Computed values

When Ca₂CoPdN (space group P4/mmm) is calculated with r2SCAN meta-GGA, the interband ε2 (3 eV) is 9.6 and the interband ε2 (5 eV) is 3.3.
When Hf₆MnRu₅ (space group Immm) is calculated with r2SCAN meta-GGA, the interband ε2 (3 eV) is 20 and the interband ε2 (5 eV) is 14.
We ran r2SCAN meta-GGA on Zr₃NiIr₂ZnIn₂ (space group Amm2) and found that its interband ε2 (3 eV) is 16 and its interband ε2 (5 eV) is 11.
When CaIrGe₂Si (space group I4mm) is calculated with r2SCAN meta-GGA, the interband ε2 (3 eV) is 14 and the interband ε2 (5 eV) is 8.6.
We ran r2SCAN meta-GGA on BaMgAgGe₂ (space group I4̄m2) and found that its interband ε2 (0.5 eV) is 11, its interband ε2 (0.75 eV) is 14, its interband ε2 (1 eV) is 11, its interband ε2 (1.25 eV) is 11, its interband ε2 (1.5 eV) is 18 and its interband ε2 (2 eV) is 13.
We ran r2SCAN meta-GGA on Eu₃Ga₂ (space group C2/c) and found that its interband ε2 (0.5 eV) is 51, its interband ε2 (0.75 eV) is 41, its interband ε2 (1 eV) is 30, its interband ε2 (1.25 eV) is 25, its interband ε2 (1.5 eV) is 22 and its interband ε2 (2 eV) is 14.
When Mg3Pd12Te (space group P4/mmm) is calculated with r2SCAN meta-GGA, the interband ε2 (3 eV) is 11 and the interband ε2 (5 eV) is 4.9.
When MoPd₂Au₂ (space group P3̄m1) is calculated with r2SCAN meta-GGA, the interband ε2 (3 eV) is 16 and the interband ε2 (5 eV) is 6.5.
When CaLaPdSi₂ (space group C2/m) is calculated with r2SCAN meta-GGA, the interband ε2 (0.5 eV) is 32, the interband ε2 (0.75 eV) is 25, the interband ε2 (1 eV) is 21, the interband ε2 (1.25 eV) is 18, the interband ε2 (1.5 eV) is 19 and the interband ε2 (2 eV) is 13.
When Ce₂SbO₂ (space group I4/mmm) is calculated with r2SCAN meta-GGA, the interband ε2 (3 eV) is 4.4 and the interband ε2 (5 eV) is 8.1.
We ran r2SCAN meta-GGA on FeNi₄ (space group Immm) and found that its interband ε2 (3 eV) is 13 and its interband ε2 (5 eV) is 4.8.
When MgGaAl (space group Pnma) is calculated with r2SCAN meta-GGA, the interband ε2 (0.5 eV) is 50, the interband ε2 (0.75 eV) is 42, the interband ε2 (1 eV) is 43, the interband ε2 (1.25 eV) is 48, the interband ε2 (1.5 eV) is 47 and the interband ε2 (2 eV) is 47.
When Tb₃Ru₂Ge₃ (space group Cmcm) is calculated with r2SCAN meta-GGA, the interband ε2 (3 eV) is 13 and the interband ε2 (5 eV) is 8.9.
When ZrNbHgC (space group P3̄m1) is calculated with r2SCAN meta-GGA, the interband ε2 (0.5 eV) is 39, the interband ε2 (0.75 eV) is 33, the interband ε2 (1 eV) is 29, the interband ε2 (1.25 eV) is 26, the interband ε2 (1.5 eV) is 22 and the interband ε2 (2 eV) is 19.
We ran r2SCAN meta-GGA on Ca₂Pd₄Bi₃ (space group Cmce) and found that its interband ε2 (3 eV) is 10 and its interband ε2 (5 eV) is 7.6.
When Sr2Pd3PtGe4 (space group P-4m2) is calculated with r2SCAN meta-GGA, the interband ε2 (0.5 eV) is 49, the interband ε2 (0.75 eV) is 51, the interband ε2 (1 eV) is 45, the interband ε2 (1.25 eV) is 27, the interband ε2 (1.5 eV) is 18 and the interband ε2 (2 eV) is 10.